We ran GGA-PBEsol on SrAg6F8 (space group R-3) (+3% uniaxial strain along [1-100], other dimensions held) (remark: doubtful) and found that its average high-frequency dielectric constant is 4.065 and its isotropically averaged refractive index n(λ → ∞) is 2.016.
We ran GGA-PBEsol on IrRhP2S2 (space group No. 4) and found that its average high-frequency dielectric constant is 15.77 and its isotropically averaged refractive index n(λ → ∞) is 3.972.
We ran r²SCAN on ordered CdS0.5Se0.25Te0.25 (space group No. 121) (remark: doubtful) and found that its average high-frequency dielectric constant is 6.364 and its isotropically averaged refractive index n(λ → ∞) is 2.523.
When vacancy-ordered double perovskite Cs2HfBr6 (space group No. 225) is calculated with GGA-PBEsol, the average high-frequency dielectric constant is 3.527, the isotropically averaged refractive index n(λ → ∞) is 1.878 and the n_e − n_o is 0.000.
We ran DFT-LDA on MgZn2C3N6 (space group No. 12) and found that its average high-frequency dielectric constant is 4.377 and its isotropically averaged refractive index n(λ → ∞) is 2.092.
When Ag2InBiCl6 (space group No. 146) (on the lattice of Na2InBiCl6) is calculated with GGA-PBEsol, the average high-frequency dielectric constant is 4.520, the isotropically averaged refractive index n(λ → ∞) is 2.126 and the n_e − n_o is -0.023.
When Sr4O2I3Br (space group Cm) is calculated with r2SCAN+D3(BJ), the average high-frequency dielectric constant is 3.536 and the isotropically averaged refractive index n(λ → ∞) is 1.880.
When PbB2ZrS3O3 (space group No. 1) is calculated with GGA-PBEsol, the average high-frequency dielectric constant is 6.355 and the isotropically averaged refractive index n(λ → ∞) is 2.521.
We ran r²SCAN on cubic KTaO3 (started as Pm-3m) and found that its average high-frequency dielectric constant is 4.909, its isotropically averaged refractive index n(λ → ∞) is 2.216 and its n_e − n_o is 0.000. Measurements on it find an electronic permittivity of 4.592 and a refractive index of 2.24 (cubic perovskite, single crystal, paraelectric phase).
When BaMg2SbBi (space group Cm) is calculated with GGA-PBEsol (remark: doubtful), the average high-frequency dielectric constant is 11.79 and the isotropically averaged refractive index n(λ → ∞) is 3.434.
We ran r2SCAN+D3(BJ)-ATM on BaSrAu4O4 (space group I-4m2) and found that its average high-frequency dielectric constant is 6.079 and its isotropically averaged refractive index n(λ → ∞) is 2.466.
We ran r²SCAN on ordered In0.5Al0.25Ga0.25S (space group No. 1) and found that its average high-frequency dielectric constant is 7.368 and its isotropically averaged refractive index n(λ → ∞) is 2.714.
When ordered NaZnP0.5As0.5 (space group No. 187) is calculated with GGA-PBEsol (remark: doubtful), the average high-frequency dielectric constant is 11.44, the c-axis component of the lattice thermal conductivity tensor at 300 K is 0.529 W/(m K) and the isotropically averaged refractive index n(λ → ∞) is 3.382.
When Cs2PdPt2Se4 (space group No. 69) is calculated with GGA-PBEsol (remark: doubtful), the average high-frequency dielectric constant is 7.388 and the isotropically averaged refractive index n(λ → ∞) is 2.718.
When KYS2 (space group No. 166) (+1% biaxial strain in the (11-20) plane) is calculated with GAM, the average high-frequency dielectric constant is 4.462 and the isotropically averaged refractive index n(λ → ∞) is 2.112.
We ran r2SCAN+D3(BJ) on NaAuBaTeSe (space group No. 3) and found that its average high-frequency dielectric constant is 5.374 and its isotropically averaged refractive index n(λ → ∞) is 2.318.
When ordered Cd0.5Hg0.5S (space group No. 5) (-1.2% biaxial strain in the (010) plane) is calculated with r²SCAN (remark: doubtful), the average high-frequency dielectric constant is 7.847 and the isotropically averaged refractive index n(λ → ∞) is 2.801.
We ran r²SCAN on SbAlO3 (space group No. 160) and found that its average high-frequency dielectric constant is 4.665, its isotropically averaged refractive index n(λ → ∞) is 2.160 and its n_e − n_o is -0.115.
When AgInTe2 (space group No. 121) (+1% biaxial strain in the (110) plane) is calculated with GGA-PBEsol (remark: doubtful), the average high-frequency dielectric constant is 9.394 and the isotropically averaged refractive index n(λ → ∞) is 3.065. Measurements on unstrained AgInTe2 (I-42d) find an electronic permittivity of 6.48 (300 K, E perpendicular to [111]). Measurements on unstrained AgInTe2 (chalcopyrite, I-42d) find a refractive index of 3.4.
We ran GGA-PBEsol on K2TeSOF4 (space group No. 8) (on the lattice of Rb2TeSOF4) and found that its average high-frequency dielectric constant is 2.535 and its isotropically averaged refractive index n(λ → ∞) is 1.592.
When ordered Cd0.2Mg0.4Zn0.4S0.4Te0.6 (space group No. 8) is calculated with GGA-PBEsol (remark: doubtful), the average high-frequency dielectric constant is 6.803 and the isotropically averaged refractive index n(λ → ∞) is 2.608.
When In2PbI3Cl3 (space group No. 1) is calculated with GGA-PBEsol, the average high-frequency dielectric constant is 5.216 and the isotropically averaged refractive index n(λ → ∞) is 2.284.
We ran r²SCAN on RbTaSI2Cl2 (space group C2) and found that its average high-frequency dielectric constant is 3.772 and its isotropically averaged refractive index n(λ → ∞) is 1.942.
When Ca2AlTaO6 (space group No. 225) is calculated with AM05, the average high-frequency dielectric constant is 4.408, the isotropically averaged refractive index n(λ → ∞) is 2.100 and the n_e − n_o is 0.000.